{"compound": "RbCr2F6", "space_group": "P4mm", "method": "HSE06", "HSE06 band gap reduction on ferromagnetic spin alignment [eV]": 0.78, "HSE06 energy gap of the FM spin configuration [eV]": 0.87}
{"compound": "tetragonal Rb2MgCrF6", "space_group": "I4/mmm", "method": "HSE06", "HSE06 band gap reduction on ferromagnetic spin alignment [eV]": 0.14, "HSE06 energy gap of the FM spin configuration [eV]": 4.44}
{"compound": "orthorhombic Na4LiFeF8", "space_group": "Cmmm", "method": "HSE06", "HSE06 band gap reduction on ferromagnetic spin alignment [eV]": 0.05, "HSE06 energy gap of the FM spin configuration [eV]": 5.11}
{"compound": "orthorhombic FeSbO4", "space_group": "Cmmm", "method": "HSE06", "HSE06 band gap reduction on ferromagnetic spin alignment [eV]": 0.86, "HSE06 energy gap of the FM spin configuration [eV]": 2.37}
{"compound": "orthorhombic MgGaCrS4", "space_group": "Imma", "method": "HSE06", "HSE06 band gap reduction on ferromagnetic spin alignment [eV]": 0.51, "HSE06 energy gap of the FM spin configuration [eV]": 1.48}
{"compound": "Cr(SeO4)F", "space_group": "P4/n", "method": "HSE06", "HSE06 band gap reduction on ferromagnetic spin alignment [eV]": 0.81, "HSE06 energy gap of the FM spin configuration [eV]": 3.76}
{"compound": "Na3Fe(CO3)(PO4)", "space_group": "P21/m", "method": "HSE06", "HSE06 band gap reduction on ferromagnetic spin alignment [eV]": 0.11, "HSE06 energy gap of the FM spin configuration [eV]": 3.93}
{"compound": "orthorhombic Ca5Mn2O7", "space_group": "Immm", "method": "HSE06", "HSE06 band gap reduction on ferromagnetic spin alignment [eV]": 0.76, "HSE06 energy gap of the FM spin configuration [eV]": 3.36}
{"compound": "cubic Rb3CrF6", "space_group": "Fm-3m", "method": "HSE06", "HSE06 band gap reduction on ferromagnetic spin alignment [eV]": 0.03, "HSE06 energy gap of the FM spin configuration [eV]": 6.04}
{"compound": "CsFe(SO4)2", "space_group": "P-3", "method": "HSE06", "HSE06 band gap reduction on ferromagnetic spin alignment [eV]": 0.03, "HSE06 energy gap of the FM spin configuration [eV]": 3.69}
{"compound": "orthorhombic FeF4", "space_group": "Cmce", "method": "HSE06", "HSE06 band gap reduction on ferromagnetic spin alignment [eV]": 1.56, "HSE06 energy gap of the FM spin configuration [eV]": 1.39}
{"compound": "cubic NiO", "space_group": "Fm-3m", "method": "HSE06", "HSE06 band gap reduction on ferromagnetic spin alignment [eV]": 1.42, "HSE06 energy gap of the FM spin configuration [eV]": 3.05}
{"compound": "tetragonal Rb2KFeF6", "space_group": "I4/m", "method": "HSE06", "HSE06 band gap reduction on ferromagnetic spin alignment [eV]": 0.10, "HSE06 energy gap of the FM spin configuration [eV]": 5.32}
{"compound": "trigonal ordered MnI1.5Br0.5", "space_group": "P3m1", "method": "HSE06", "HSE06 band gap reduction on ferromagnetic spin alignment [eV]": 0.03, "HSE06 energy gap of the FM spin configuration [eV]": 3.02}